Simulation summary

When randomly distributed F_Co substitutional defects in CoSi2 (cobalt disilicide) (space group Fm-3m) (2.9 per 100 lattice sites, or 9% of the Co sites) is calculated with r2SCAN on PBEsol geometries (remark: many defects may have changed form on relaxing; not fully relaxed), the density of states at the Fermi level is 0.26 states/(eV atom).
We ran r2SCAN ΔSCF on r2SCAN+rVV10 geometries on a surface Al atom (bonded to 3 N, and to C of the adsorbate; 0.2 Å above the adsorbate-free surface's top heavy atom) beside reacted SiMe3(NHSiMe3) (split into C5H16NSi2 (on Al and N) and CH3 (on Al)) on bare AlN(10-10) surface (coverage 0.59 per nm²) (remark: its lab check passed, but had no case like this; its calibration, in a metal, may not carry over; other products may be lower) and found that its core-level Al 2p3/2 binding energy (from the vacuum level of the adsorbate-free surface, calibrated to one measured line) is 77.88 eV.
We ran HSE06 + one-dimensional multiphonon theory on the point defect Cu_Ge in tetragonal germanium oxide (net spin 4 μB at charge +1 and 3 μB at charge 0) (remark: from an extrapolated curve; such values missed their lab check badly, and real capture can be far faster) and found that its direct multiphonon capture cross-section at 300 K (hole capture at charge 0) is 3.8e-18 cm², its direct multiphonon capture cross-section at 150 K (hole capture at charge 0) is 5.8e-20 cm², its direct multiphonon capture cross-section at 450 K (hole capture at charge 0) is 2.7e-17 cm², its direct multiphonon capture coefficient at 300 K (hole capture at charge 0) is 3.9e-11 cm³/s and its activation energy of the capture cross-section near 300 K (hole capture at charge 0) is 0.14 eV.
When the gas-phase ion-pair formation e⁻ + V(vinyl)4 → V(vinyl)3⁺ (rearranged) + C2H3⁻ + e⁻ is calculated with ωB97M-V//ωB97X-D3(BJ) (remark: not checked against measurements), the thermochemical threshold energy at 0 K is 8.00 eV.
When (0001)-oriented wurtzite Al0.67Sc0.33N sandwiched between bottom Mo(110) and top Al(111) in short circuit (8 cation planes thick, ordered alloy with zigzag chains of the rarer cation, bcc Mo and fcc Al strained to fit the film, abrupt single-domain model, polarized toward the top interface, planes counted from the interface that the polarization points away from) is calculated with r2SCAN+rVV10 (remark: not checked against measurements), the mean cation Bader charge in cation plane 1 is 2.18 e, the mean cation Bader charge in cation plane 2 is 2.23 e, the mean cation Bader charge in cation plane 3 is 2.23 e, the mean cation Bader charge in cation plane 4 is 2.23 e, the mean cation Bader charge in cation plane 5 is 2.23 e and the mean cation Bader charge in cation plane 6 is 2.22 e.
We ran rev-vdW-DF2 on atomic hydrogen adsorbed on molybdenum (321) with C6H6 preadsorbed at 1.8 per nm² (1.67 nm² cell) (remark: this method missed its lab check on clean surfaces) and found that its formation energy (against H2(g)) is -0.73 eV.
We ran HSE06 on r2SCAN geometries on a Ga atom (bonded to 4 O; 3.03 Å from the defect) at an O vacancy holding two H (charge 0; as two H on metals; the missing O was bonded to 2 In, 1 Ga and 1 Zn; nearest metals In at 2.0 Å, Ga at 2.3 Å, Zn at 2.6 Å, In at 2.6 Å and Zn at 3.5 Å) in amorphous InGaZnO4 of low density (4.75 g/cm³) (remark: such values missed their lab check; a learned potential made the glass; includes a lasting rearrangement of the glass) and found that its quadrupole coupling C_Q of ⁷¹Ga is -20.2 MHz.
We ran B3LYP-D4/C-PCM on the fourth intermediate in the aqueous cleavage of the Si-O bond of Si(NH2)3-OSiH3 (a cluster model of silicon oxynitride) by HF with HCl (3 further explicit waters, etchant at 1 mol/L, its parts already together, associative path; at this point: adduct) and found that its Si-O distance (bond to the leaving group) is 1.981 Å, its Si-F distance (new bond) is 1.702 Å and its angle between the new bond and the bond to the leaving group is 82 degrees.
We ran r2SCAN molecular dynamics on the recoil ejection of Cl from the surface of initially bare cubic TaN(100), then modified (added Cl: 10.4 per nm²) (kick along the outward normal to the Cl atom, which has 1 Cl-Ta bond to the surface and is outermost, 0.77 nm² cell at 0 K, one trajectory after a recoil of 5.141 eV) and found that its greatest force pulling the Cl back is 2.22 eV/Å, its rise of the Cl at the greatest force is 0.87 Å, its angle of its flight from the normal (as the Cl comes clear) is 38 degrees, its kinetic energy of its lateral motion (as the Cl comes clear) is 0.43 eV, its kinetic energy of the slab (as the Cl comes clear) is 0.43 eV and its largest displacement in the slab (as the Cl comes clear) is 0.44 Å.
When the reaction Sc(N(CH3)2)3* → Sc(CH3NCH2)(N(CH3)2)2* + H* on Al/Sc-terminated Al3Sc(111) precovered with 3.4 N(CH3)2 per nm² (2.03 nm² cell) is calculated with harmonic transition-state theory on r2SCAN+rVV10//rev-vdW-DF2 (remark: the same calculation in rev-vdW-DF2 missed its lab check on clean surfaces' barriers; the surface itself rearranges; the layer rearranges into a higher form than its reference, and a lower one may exist; may be too fast, as any rise to the separated fragments isn't counted), the log10 of the reaction probability per collision from the gas (300 °C, if the layer doesn't block it) is -2.4.
When an In atom (bonded to 6 O; 3.76 Å from the defect) at an O vacancy with one H 3.9 Å away (charge -1; as H on metal; the missing O was bonded to 2 Ga and 1 Zn; the metals nearest to the vacant site are Ga at 1.3 Å, Ga at 2.1 Å, In at 2.1 Å, Ga at 3.3 Å and Ga at 3.4 Å) in amorphous In-Ga-Zn-O (In:Ga:Zn = 1:2:1) is calculated with HSE06 on r2SCAN geometries (remark: such values missed their lab check, which had only other elements; a learned potential made the glass; metals trap two of the electrons, and in HSE06 such forms are almost never as stable as charge +1), the quadrupole coupling C_Q of ¹¹⁵In is 235 MHz.
When an O atom (bonded to 4 In; 2.46 Å from the defect) at an O vacancy holding one H (charge +1; as H on metal; the missing O was bonded to 4 In; nearest metals In at 2.0 Å, In at 2.4 Å, In at 2.4 Å, In at 2.9 Å and In at 3.4 Å) in amorphous In-Zn oxide (In:Zn = 5:1) is calculated with DFT (r2SCAN) (remark: such values missed their lab check; a learned potential made the glass; the sign means little, as η is near 1), the quadrupole coupling C_Q of ¹⁷O is -1.80 MHz and the field-gradient asymmetry η is 0.98.
When the reaction Si-N + CH3OH → Si-OCH3 + H-N of one molecule with one Si-N bond in Si28B24N54C8H10 model of amorphous SiBCN with 8 at.% hydrogen (at one 1.78 Å bond picked as typical, with the attacked Si bonded to 4 N, and the leaving N to 3 Si at angles of 111° and 122° to the bond, with the molecule beside it, before it reacts) is calculated with r2SCAN+rVV10 (remark: the glass is a bond-switching model), the distance from the attacked Si to the leaving N is 1.82 Å, the distance from the attacked Si to the molecule's O is 1.97 Å, the distance from the molecule's O to the transferred H is 1.01 Å and the distance from the leaving N to the transferred H is 2.68 Å.
When an O atom (bonded to 1 H at 1.01 Å, 1 Si at 1.65 Å and 1 Hf at 2.24 Å; bonded to the added H; 0.2 Å into the amorphous HfO2 from the interface) at interstitial H (charge +1; 0.1 Å into the amorphous SiO2 from the interface) in a stack of amorphous HfO2 on amorphous SiO2 is calculated with r2SCAN ΔSCF on HSE06 geometries (remark: atoms' shifts narrowly missed their lab check; one small model of the interface), the core-level O 1s binding-energy shift (relative to the same atom without the defect) is 2.50 eV.
We ran optB88-vdW on rev-vdW-DF2 geometries on an ordered monolayer of the amine C8H19N (R-NH2 → RNH2*, R = octyl) on adsorbate-free Al(111) surface (3.63 molecules per nm², 1 per cell) (remark: this kind of calculation missed its lab check; such changes were mostly too negative; noisy by about 0.05 eV; a thicker slab binds a little more weakly) and found that its change in work function on coating is -2.39 eV.
When a Zn atom (bonded to 4 O at 1.91 to 2.33 Å) in amorphous In-Ga-Zn-O (In:Ga:Zn = 1:4:1) (defect-free, quenched sample 3) is calculated with DFT (r2SCAN) (remark: such values missed their lab check; a learned potential made the glass), the quadrupole coupling C_Q of ⁶⁷Zn is -42.2 MHz and the field-gradient asymmetry η is 0.77.